LDA predicts that PdCu2Se4 in Imma, orthorhombic has a density of states within about 0.4 eV of the Fermi energy of 0.644 states/eV per atom.
PBEsol gives Ta11TiAl3C9 in Cm, monoclinic (intermediate pair) (remark: doubtful: the reference from which the result counts may be unsound) an energy of the pair relative to the two isolated defects of 0.189 eV.
r2SCAN gives ordered In0.5Al0.5As0.625Sb0.375 in Cm, monoclinic a lattice parameter a of 28.16 angstrom, a unit-cell edge length b of 4.284 angstrom, a unit cell dimension c of 7.430 angstrom and an angle between the a and c axes of the conventional cell of 95.03 deg.
HSE06 predicts that W4Mo4Cr(010) in Fmmm, orthorhombic (9.3-Å-thick slab) has a workfunction of 4.27 eV.
PBEsol gives BaMgAgGa in R3m, rhombohedral a density of states within about 0.4 eV of the Fermi energy of 0.632 states/eV per atom.
HSEsol predicts that HfTiMoSi6 in P2, monoclinic has a density of states within about 0.4 eV of the Fermi energy of 0.218 states/eV per atom.
r²SCAN+rVV10 predicts that NbCo2Te3 in P21/m has a formation energy per atom of -0.29 eV/atom.
r²SCAN+SOC gives a neutral Cu interstitial in CaScCuS2Te in Cmcm (36-atom cell, from the pure elements) (remark: doubtful: it includes the strain energy of another functional's geometry) an E_f of 1.32 eV.
r2SCAN predicts that the (100) surface of KAu3Sn3 in Pmmn (7.0 Å film) (remark: doubtful: the k-mesh, or the interpolation on it, may be too coarse) has a density of states within about 0.2 eV of the Fermi energy of 0.333 states/eV per atom.
HSE06 predicts that a neutral Ga-on-Pd antisite (Ga_{Pd}) in Y2Pt3PdGa2 in P3m1, trigonal (32-atom simulation cell, with respect to the elemental phases) (remark: doubtful: it includes the strain energy of another functional's geometry) has an E_f of 0.56 eV.
HISS gives SrRuPF(100) in P4/nmm, tetragonal (4.0-Å-thick slab) a calculated electronic band gap of 0.60 eV.
HSE06 gives a Ge substitutional on Ga (Ge_{Ga}) (site 1 of 3) in Sr2Pt3AuGa4 in C222, orthorhombic (1 out of 12) a density of states within about 0.4 eV of the Fermi energy of 0.376 states/eV per atom.
r2SCAN predicts that HfZr2MoC4 in C2/m, monoclinic has a density of states within about 0.2 eV of the Fermi energy of 0.324 states/eV per atom.
LAK predicts that an O substitutional on N (O_{N}) (site 3 of 4) in In6N4PAs in P3m1, trigonal (1 out of 12) (remark: doubtful: it includes the strain energy of another functional's geometry) has an energy of substitution of -2.67 eV.
MACE-MPA-0 (machine-learned potential) predicts that ordered Hf1.5Zr0.5Au2In in Amm2, orthorhombic has a formation energy per atom of -0.46 eV/atom.
WC gives Ca2Au3InAl4 in P-4m2, tetragonal a density of states within about 0.4 eV of the Fermi energy of 0.400 states/eV per atom.
mBJ gives CuAu-ordered GaAs0.5Sb0.5 in P-4m2, tetragonal a calculated largest gap near EF of 0.722 eV and a calculated E_gap (HOMO-LUMO) of 0.722 eV. When GaAs0.5Sb0.5 (alloy, F-43m) is measured, the band gap is 0.81 eV.
r²SCAN+SOC gives Ti2PtAl3 in Cmmm, orthorhombic (remark: doubtful: it includes the strain energy of another functional's geometry) a formation energy per atom of -0.72 eV/atom.
PBEsol predicts that ScTi3Ni8 in R3m, rhombohedral has a calculated electronic band gap of 0.00 eV.
rSCAN predicts that ordered PbS0.2Se0.8(110) in I4/m, tetragonal (13.6-Å-thick slab) has an IP of 4.92 eV.
HISS predicts that SrAu2SiSe4(100) in I222, orthorhombic (13.1-Å-thick slab) (remark: doubtful: it includes the strain energy of another functional's geometry) has an E_surf of 0.40 J/m².
optB88-vdW predicts that PtAl4Si(10-10) in R-3m, rhombohedral (7.3-Å-thick slab) (remark: doubtful: it includes the strain energy of another functional's geometry) has an E_surf of 1.23 J/m².
BEEF-vdW predicts that CuNi5Se8 in F-43m has a formation energy per atom of -0.24 eV/atom.
LDA predicts that TiCoNiCu(110) in P4mm, tetragonal (8.4-Å-thick slab) (remark: doubtful) has a workfunction of 4.78 eV.